Simulation summary

Si, As_Si-Pt_Si complex, lowest-energy configuration for each charge state by DD-r²SCAN -> relaxation volume (charge state +1, electron reservoir at the VBM) 0.2 Å³, relaxation volume in charge state +1 with the Fermi level at the conduction band minimum -2.6 Å³, change in formation energy per unit tensile biaxial strain in the (001) plane for charge state +1 with the Fermi level at the valence band maximum -1 meV/%, strain sensitivity of the defect formation energy under [110] uniaxial tensile stress, signed minimum over orientations (q = +1, Fermi level at VBM) -65 meV/%, max. dE_f/dε over orientations (uniaxial stress ∥ [110], tensile ε > 0, q = +1, E_F = E_VBM) 63 meV/%
CoSi2 (Fm-3m, No. 225), point defect P_i, ground-state configuration, P substitutes on the Co sublattice and kicks the Co atom out, 1 Co + 8 Si nearest neighbours, Co atoms displaced from ideal positions by r²SCAN (remark: rough, from a coarse k-mesh) -> V_rel 13.7 Å³
GaP, point defect Mo_Ga, lowest-energy configuration for each charge state by r²SCAN (remark: not checked against measurements) -> relaxation volume (charge state +1, electron reservoir at the VBM) 4.7 Å³, relaxation volume in charge state +1 with the Fermi level at the conduction band minimum 1.6 Å³, change in formation energy per unit tensile biaxial strain in the (001) plane for charge state +1 with the Fermi level at the valence band maximum -29 meV/%, formation energy change per unit tensile strain under [110] uniaxial stress, q = +1, E_F at the valence band maximum -14 meV/%
rhombohedral perovskite LaAlO3, vanadium atom occupying an Al lattice site, lowest-energy configuration for each charge state by DD-r²SCAN (remark: rough, as the host's stress is far from linear; not checked against measurements) -> relaxation volume (charge state +2, electron reservoir at the VBM) 2.3 Å³, relaxation volume in charge state +2 with the Fermi level at the conduction band minimum -0.4 Å³, change in formation energy per unit tensile biaxial strain in the (001) plane for charge state +2 with the Fermi level at the valence band maximum -43 meV/%, formation energy change per unit tensile strain under [100] uniaxial stress, q = +2, E_F at the valence band maximum -10 meV/%